compound, symmetry, case, method, remark, result
a-HfO₂/a-In₂O₃ stack, -, O atom (bonded to 2 Hf at 2.06 to 2.13 Å and 1 La at 2.24 Å; bonded to the added La; 2.8 Å into the amorphous HfO2 from the interface) at an O vacancy with 2 La in place of 2 Hf beside it (charge 0; 1.6 Å into the amorphous HfO2 from the interface) in a stack, r²SCAN ΔSCF on HSE06 geometries, atoms' shifts narrowly missed their lab check; one small model of the interface; includes a wider rearrangement of the stack; includes this model's interface dipole, core-level O 1s binding-energy shift (relative to the mean line inside the amorphous In2O3 without the defect) -0.54 eV
a-In-Ga-O (cation ratio In:Ga = 1:1), -, "O atom (neighbours Ga at 1.88 Å (which has 4 O), Ga at 1.95 Å (5 O), In at 2.09 Å (5 O)), pristine structure from quench run 5", r²SCAN ΔSCF, not checked against measurements; a learned potential made the glass, core-level O 1s binding-energy shift (relative to its element's mean in the defect-free film) 0.55 eV
a-Ga-Zn-O (cation ratio Ga:Zn = 5:1), -, "O atom (of a hydroxyl; neighbours Ga at 1.90 Å (which has 4 O), Zn at 1.97 Å (4 O); H at 1.032 Å; 1.03 Å from the defect) at interstitial H (charge +1; as a hydroxyl; nearest metals Ga at 2.3 Å, Zn at 2.3 Å, Ga at 2.7 Å, Ga at 3.0 Å and Ga at 3.6 Å)", HSE06 ΔSCF on r²SCAN geometries, "a learned potential made the glass; without the cell's charged background, about 0.2 eV higher per unit of positive charge", core-level O 1s binding-energy shift (relative to its element's mean in the defect-free film) 0.62 eV
a-HfO₂/a-InGaZn₄O₇ stack, -, O atom (bonded to 3 Hf at 2.03 to 2.19 Å; 3.1 Å from the defect's centre; 3.4 Å into the amorphous HfO2 from the interface) at an O vacancy with added H (charge +3; 5.1 Å into the amorphous HfO2 from the interface) in a stack, r²SCAN ΔSCF on HSE06 geometries, atoms' shifts narrowly missed their lab check; one small model of the interface; includes a wider rearrangement of the stack; atoms move off their sites; the passivant doesn't stay bonded at the defect; the defect has rebonded away from its first site, core-level O 1s binding-energy shift (relative to the mean line inside the amorphous HfO2 without the defect) 0.64 eV
clean (1̄11)-oriented monoclinic HfO₂ surface, -, "O atom (in C3H5O2; bonded to C, and to Hf of the surface; one of 2 alike) of reacted EtCOOH (split into C3H5O2 (on Hf) and H (on O)), 0.76 nm⁻² coverage", PBEsol ΔSCF on r²SCAN+rVV10 geometries, not checked against measurements; other products may be lower, core-level O 1s binding-energy shift (relative to O bonded to C in gaseous EtCOOH) -0.91 eV
a-HfO₂/a-InGa₃Zn₂O₈ stack, -, O atom (bonded to 2 Ga at 1.86 to 1.93 Å and 1 Hf at 2.09 Å; 2.9 Å from the defect's centre; 0.7 Å into the amorphous InGa3Zn2O8 from the interface) at a Ga vacancy with added 2 H (charge -1; 2.9 Å into the amorphous InGa3Zn2O8 from the interface) in a stack, PBEsol ΔSCF on HSE06 geometries, atoms' shifts narrowly missed their lab check; one small model of the interface; includes a wider rearrangement of the stack, core-level O 1s binding-energy shift (relative to the mean line inside the amorphous InGa3Zn2O8 without the defect) -0.05 eV; initial-state part of the O 1s shift (relative to the mean line inside the amorphous InGa3Zn2O8 without the defect) -0.21 eV; final-state (screening) part of the O 1s shift (relative to the mean line inside the amorphous InGa3Zn2O8 without the defect) 0.16 eV
beta-Ga2O3, C2/m, "Li on Ga's site next to Ti on Ga's site, charge -1, on the Ga site with 6 O at 1.94 to 2.07 Å, atom: O with 1 Ti at 1.79 Å, 1 Ga at 1.84 Å and 1 Li at 2.21 Å, 1.8 Å from the defect", PBEsol ΔSCF on r²SCAN geometries, such values missed their lab check, core-level O 1s binding-energy shift (relative to the same site in the perfect crystal) -0.45 eV; core-level O 1s binding-energy shift (relative to the mean over O's sites in the perfect crystal) -0.67 eV
a-In-Zn-O (cation ratio In:Zn = 5:1), -, O atom (of those within 4 Å) whose 1s level changes most at an O vacancy (charge +2), LAK ΔSCF on r²SCAN geometries, "not checked against measurements; a learned potential made the glass; without the cell's charged background, about 0.2 eV higher per unit of positive charge; some sites aren't minima in HSE06; some sites include a lasting rearrangement of the glass", "core-level O 1s binding-energy shift (relative to its element's mean in the defect-free film, mean over the 13 sites where it's bonded to 4 In) 0.46 eV"
non-crystalline In–Ga–Zn oxide with [In]:[Ga]:[Zn] = 2:1:3, -, "O atom (neighbours Ga at 1.85 Å (which has 4 O), Zn at 1.99 Å (4 O), Zn at 2.05 Å (4 O), Zn at 2.06 Å (4 O)), pristine structure from quench run 3", HSE06 ΔSCF on r²SCAN geometries, not checked against measurements; a learned potential made the glass, core-level O 1s binding-energy shift (relative to its element's mean in the defect-free film) 0.68 eV
monoclinic ZrO2, P21/c, "Hf on Zr's site next to Ta on Zr's site, charge +1, atom: O with 1 Ta at 2.07 Å, 2 Zr at 2.18 to 2.32 Å and 1 Hf at 2.29 Å, 2.1 Å from the defect", HSE06 ΔSCF on r²SCAN geometries, such values missed their lab check, core-level O 1s binding-energy shift (relative to the same site in the perfect crystal) 0.44 eV; core-level O 1s binding-energy shift (relative to the mean over O's sites in the perfect crystal) 0.69 eV
amorphous In2O3, -, "O atom (of a hydroxyl; neighbours In at 2.19 Å (which has 6 O), In at 2.27 Å (6 O), In at 2.29 Å (5 O); H at 0.973 Å; 0.97 Å from the defect) at interstitial H (charge -1; as a hydroxyl; nearest metals In at 2.6 Å, In at 2.7 Å, In at 2.7 Å, In at 2.9 Å and In at 3.5 Å)", r²SCAN ΔSCF, "a learned potential made the glass; it may ionize in a larger cell; metals trap two of the electrons, and in HSE06 such forms are almost never as stable as charge +1; includes a lasting rearrangement of the glass; without the cell's charged background, about 0.2 eV higher per unit of positive charge", core-level O 1s binding-energy shift (relative to its element's mean in the defect-free film) 1.96 eV
non-crystalline In–Ga–Zn oxide with [In]:[Ga]:[Zn] = 3:2:1, -, "O atom (neighbours Ga at 1.92 Å (which has 4 O), Ga at 1.96 Å (4 O), Ga at 1.97 Å (4 O), In at 2.45 Å (6 O); 2.22 Å from the defect) at an O vacancy (charge +2; the missing O was bonded to 1 In and 2 Ga; nearest metals Ga at 1.9 Å, Ga at 2.1 Å, In at 2.1 Å, In at 3.3 Å and Ga at 3.5 Å)", LAK ΔSCF on r²SCAN geometries, "not checked against measurements; a learned potential made the glass; includes a lasting rearrangement of the glass; without the cell's charged background, about 0.2 eV higher per unit of positive charge", core-level O 1s binding-energy shift (relative to its element's mean in the defect-free film) 1.48 eV
amorphous SiO2 on amorphous InGaZnO4, -, "O atom (bonded to 1 Ga at 1.84 Å, 1 Zn at 2.16 Å and 2 In at 2.22 to 2.44 Å; 2.8 Å from the defect's centre; 3.8 Å into the amorphous InGaZnO4 from the interface) at interstitial O (charge -2; 3.6 Å into the amorphous InGaZnO4 from the interface) in a stack", PBEsol ΔSCF on HSE06 geometries, atoms' shifts narrowly missed their lab check; one small model of the interface; includes a wider rearrangement of the stack, core-level O 1s binding-energy shift (relative to the same atom without the defect) -0.37 eV; initial-state part of the O 1s shift (relative to the same atom without the defect) -0.30 eV; final-state (screening) part of the O 1s shift (relative to the same atom without the defect) -0.07 eV
HfO2/SiO2 on Si(110), -, O atom (bonded to 3 Hf at 2.03 to 2.29 Å; 2.4 Å from the defect's centre; 3.2 Å into the amorphous HfO2 from the SiO2/HfO2 interface nearest the channel's upper face) at an O vacancy (charge 0; 2.9 Å into the amorphous HfO2 from the SiO2/HfO2 interface nearest the channel's upper face) in a stack, HSE06 ΔSCF, atoms' shifts narrowly missed their lab check; one small model of the interface; includes this model's interface dipole; not converged with the cell's size, core-level O 1s binding-energy shift (relative to the mean line inside the amorphous SiO2 on the channel's upper face without the defect) -1.66 eV
hexagonal La2O3, P-3m1, "F on O's site next to Y on La's site, charge +1, on the O site with 6 La at 2.73 Å, atom: O with 1 Y at 2.20 Å and 3 La at 2.37 to 2.45 Å, 2.2 Å from the defect", PBEsol ΔSCF on r²SCAN geometries, such values missed their lab check, core-level O 1s binding-energy shift (relative to the same site in the perfect crystal) 0.19 eV; core-level O 1s binding-energy shift (relative to the mean over O's sites in the perfect crystal) 0.32 eV
zircon (ZrSiO₄), -, "vacancy on the O sublattice paired with an Y-on-Zr substitution, charge +1, atom: O with 2 Si at 1.65 to 1.75 Å and 1 Zr at 2.33 Å, 4.2 Å from the defect", r²SCAN ΔSCF, such values missed their lab check, core-level O 1s binding-energy shift (relative to the perfect crystal) 1.61 eV; initial-state part of the O 1s shift (relative to the perfect crystal) 1.33 eV; final-state (screening) part of the O 1s shift (relative to the perfect crystal) 0.28 eV
ordered Hf₀.₅Zr₀.₅O₂, "Pc, no. 7", "Ti-on-Hf substitution paired with a Mg-on-Hf substitution, polar orthorhombic phase, Hf and Zr in alternate (001) planes, charge -2, atom: O with 1 Ti at 1.80 Å, 1 Zr at 2.21 Å and 1 Mg at 2.30 Å, 1.8 Å from the defect", PBEsol ΔSCF on r²SCAN geometries, such values missed their lab check, core-level O 1s binding-energy shift (relative to the same site in the perfect crystal) -0.41 eV; core-level O 1s binding-energy shift (relative to the mean over O's sites in the perfect crystal) -0.64 eV
monoclinic-phase (001) HfO₂ on top of a-SiO₂, -, O atom (bonded to 2 Si at 1.58 to 1.70 Å with an angle of 133°; 3.1 Å from the defect's centre; 2.8 Å into the amorphous SiO2 from the interface) at an O vacancy with added 2 F (charge -2; 0.2 Å into the amorphous SiO2 from the interface) in a stack, HSE06 ΔSCF, atoms' shifts narrowly missed their lab check; one small model of the interface; atoms move off their sites, core-level O 1s binding-energy shift (relative to the same atom without the defect) -2.81 eV
non-crystalline In–Ga–Zn oxide with [In]:[Ga]:[Zn] = 1:2:1, -, hydroxyl's O at interstitial H (charge -1; with two electrons trapped on metals), r²SCAN ΔSCF, "a learned potential made the glass; without the cell's charged background, about 0.2 eV higher per unit of positive charge; some sites may ionize in a larger cell; most sites include a lasting rearrangement of the glass; most sites are probably less stable than at charge +1", "core-level O 1s binding-energy shift (relative to its element's mean in the defect-free film, mean over 33 sites) 1.03 eV; core-level O 1s binding-energy shift (relative to its element's mean in the defect-free film, lowest of 33 sites) -0.06 eV; core-level O 1s binding-energy shift (relative to its element's mean in the defect-free film, highest of 33 sites) 2.12 eV; core-level O 1s binding-energy shift (relative to its element's mean in the defect-free film, mean over the 4 sites where it's bonded to 2 Ga) 1.61 eV; core-level O 1s binding-energy shift (relative to its element's mean in the defect-free film, mean over the 5 sites where it's bonded to 1 Ga and 1 Zn) 0.99 eV; core-level O 1s binding-energy shift (relative to its element's mean in the defect-free film, mean over the 5 sites where it's bonded to 2 In and 1 Ga) 1.19 eV"
SiO₂ on the (0001) and (000-1) surfaces of 4H-SiC, -, O atom (bonded to 2 Si at 1.59 to 1.64 Å with an angle of 168°; 2.8 Å from the defect's centre; 2.6 Å into the amorphous SiO2 from the interface at the Si face (0001) of 4H-SiC) at a Si dangling bond (backed by three C) with added SH (charge 0; 0.8 Å into the amorphous SiO2 from the interface at the Si face (0001) of 4H-SiC) in a stack, HSE06 ΔSCF, atoms' shifts narrowly missed their lab check; one small model of the interface, core-level O 1s binding-energy shift (relative to the mean line inside the amorphous SiO2 without the defect) -0.93 eV
non-crystalline In–Ga–Zn oxide with [In]:[Ga]:[Zn] = 3:1:2, -, O atom (of those within 4 Å) whose 1s level changes most at an O vacancy (charge 0), r²SCAN ΔSCF, not checked against measurements; a learned potential made the glass; some sites may ionize in a larger cell; some sites include a lasting rearrangement of the glass, "core-level O 1s binding-energy shift (relative to its element's mean in the defect-free film, mean over 24 sites) 0.03 eV; core-level O 1s binding-energy shift (relative to its element's mean in the defect-free film, lowest of 24 sites) -0.52 eV; core-level O 1s binding-energy shift (relative to its element's mean in the defect-free film, highest of 24 sites) 0.72 eV; scatter (1σ) of the core-level O 1s binding-energy shift (over 24 sites) 0.36 eV; core-level O 1s binding-energy shift (relative to its element's mean in the defect-free film, mean over the 5 sites where it's bonded to 3 In and 1 Zn) -0.27 eV; core-level O 1s binding-energy shift (relative to its element's mean in the defect-free film, mean over the 5 sites where it's bonded to 1 In, 1 Ga and 2 Zn) 0.22 eV"
α-quartz GeO₂, -, "Y-on-Ge substitution paired with a F-on-O substitution, charge 0, atom: O with 1 Ge at 1.71 Å and 1 Y at 2.08 Å, 2.1 Å from the defect", PBEsol ΔSCF on r²SCAN geometries, such values missed their lab check, core-level O 1s binding-energy shift (relative to the perfect crystal) -1.49 eV
non-crystalline In–Ga–Zn oxide with [In]:[Ga]:[Zn] = 1:4:1, -, "O atom (neighbours Ga at 1.90 Å (which has 4 O), Ga at 1.91 Å (5 O), In at 2.18 Å (5 O)), pristine structure from quench run 5", r²SCAN ΔSCF, not checked against measurements; a learned potential made the glass, core-level O 1s binding-energy shift (relative to its element's mean in the defect-free film) 0.27 eV
amorphous In-Ga-Zn oxide (In:Ga:Zn = 1:1:2), -, "O atom (neighbours Zn at 1.88 Å (which has 3 O), Zn at 1.98 Å (4 O), Zn at 2.07 Å (4 O), In at 2.17 Å (6 O); 3.48 Å from the defect) at an O vacancy with one H 4.3 Å away (charge -1; as H on metal; the missing O was bonded to 2 In and 2 Zn; the metals nearest to the vacant site are In at 1.7 Å, Zn at 1.9 Å, Zn at 2.0 Å, Zn at 2.6 Å and Zn at 3.3 Å)", r²SCAN ΔSCF, "not checked against measurements; a learned potential made the glass; it may ionize in a larger cell; metals trap two of the electrons, and in HSE06 such forms are almost never as stable as charge +1; includes a lasting rearrangement of the glass; without the cell's charged background, about 0.2 eV higher per unit of positive charge", core-level O 1s binding-energy shift (relative to its element's mean in the defect-free film) 0.16 eV
SiO₂/Si(111), -, O atom (bonded to 2 Si at 1.62 to 1.64 Å with an angle of 140°; 2.6 Å from the defect's centre; 5.1 Å into the amorphous SiO2 from the other interface) at an O vacancy (charge 0; 5.6 Å into the amorphous SiO2 from the interface) in a stack, PBEsol ΔSCF on HSE06 geometries, atoms' shifts narrowly missed their lab check; one small model of the interface, core-level O 1s binding-energy shift (relative to the mean line inside the amorphous SiO2 without the defect) -0.56 eV; initial-state part of the O 1s shift (relative to the mean line inside the amorphous SiO2 without the defect) -0.17 eV; final-state (screening) part of the O 1s shift (relative to the mean line inside the amorphous SiO2 without the defect) -0.39 eV
SiO₂/Si₀.₇₅Ge₀.₂₅(001) system with the in-plane lattice parameter fixed to that of Si, -, O atom (bonded to 2 Si at 1.59 to 1.70 Å with an angle of 161°; 2.4 Å from the defect's centre; 0.4 Å into the Si0.75Ge0.25 from the interface) at a Ge vacancy (charge 0; 2.1 Å into the Si0.75Ge0.25 from the interface) in a stack, PBEsol ΔSCF on HSE06 geometries, atoms' shifts narrowly missed their lab check; one small model of the interface; the alloy is an ordered stand-in, core-level O 1s binding-energy shift (relative to the same atom without the defect) -0.76 eV; initial-state part of the O 1s shift (relative to the same atom without the defect) -0.51 eV; final-state (screening) part of the O 1s shift (relative to the same atom without the defect) -0.25 eV
bixbyite Y₂O₃, -, "Cu-on-Y substitution, charge -2, on the Y site with 6 O at 2.25 to 2.33 Å, atom: O with 3 Y at 2.13 to 2.22 Å, 2.6 Å from the defect", PBEsol ΔSCF on r²SCAN geometries, such values missed their lab check, core-level O 1s binding-energy shift (relative to the perfect crystal) -1.24 eV
low-density amorphous structure of InGaZnO₄ at 4.75 grams per cubic centimetre, -, "O atom (neighbours Zn at 1.90 Å (which has 4 O), Zn at 1.95 Å (4 O), In at 2.08 Å (5 O), Zn at 2.15 Å (3 O); 3.63 Å from the defect) at an O vacancy with one H 4.3 Å away (charge +1; as H on metal; the missing O was bonded to 2 In and 1 Ga; the metals nearest to the vacant site are Ga at 1.9 Å, In at 2.4 Å, In at 2.9 Å, Zn at 3.3 Å and Zn at 4.0 Å)", LAK ΔSCF on r²SCAN geometries, "not checked against measurements; a learned potential made the glass; without the cell's charged background, about 0.2 eV higher per unit of positive charge", core-level O 1s binding-energy shift (relative to its element's mean in the defect-free film) -0.23 eV
amorphous Al2O3 on amorphous SiO2, -, O atom (bonded to 1 H at 1.05 Å and 2 Al at 1.77 to 1.81 Å; bonded to the added H; 0.6 Å into the amorphous Al2O3 from the interface) at an O vacancy with added H (charge +3; 0.6 Å into the amorphous Al2O3 from the interface) in a stack, HSE06 ΔSCF, atoms' shifts narrowly missed their lab check; one small model of the interface; includes a wider rearrangement of the stack; atoms move off their sites; the passivant doesn't stay bonded at the defect, core-level O 1s binding-energy shift (relative to the same atom without the defect) 4.34 eV
HfO₂ (amorphous) on WS₂ (monolayer), -, O atom (bonded to 1 O at 1.44 Å and 1 Hf at 2.02 Å with an angle of 107°; 0.0 Å from the defect's centre; 2.5 Å into the amorphous HfO2 from the interface) at an O dangling bond (backed by one Hf) (charge +1; 2.5 Å into the amorphous HfO2 from the interface) in a stack, r²SCAN ΔSCF on HSE06+D3(BJ) geometries, atoms' shifts narrowly missed their lab check; one small model of the interface; atoms move off their sites, core-level O 1s binding-energy shift (relative to the same atom without the defect) 1.58 eV
amorphous In-Ga oxide (In:Ga = 3:1), -, O atom (of those within 4 Å) whose 1s level changes most at an O vacancy holding one H (charge +1), r²SCAN ΔSCF, "not checked against measurements; a learned potential made the glass; without the cell's charged background, about 0.2 eV higher per unit of positive charge; some sites aren't minima in HSE06; some sites include a lasting rearrangement of the glass", "core-level O 1s binding-energy shift (relative to its element's mean in the defect-free film, mean over the 7 sites where it's bonded to 4 In) 0.08 eV"
HfO₂/Ge(001), -, O atom (bonded to 1 Ge at 1.73 Å and 1 Hf at 2.00 Å with an angle of 171°; 3.7 Å from the defect's centre; 0.8 Å into the amorphous HfO2 from the interface) at a Ge dangling bond (backed by three Ge) (charge -1; 0.2 Å into the Ge from the interface) in a stack, HSE06 ΔSCF, atoms' shifts narrowly missed their lab check; one small model of the interface, core-level O 1s binding-energy shift (relative to the mean line inside the amorphous HfO2 without the defect) -0.51 eV